Simulation summary

r²SCAN+U predicts that Li4CoCrO6 in C2 has a me* of 4.30 m0.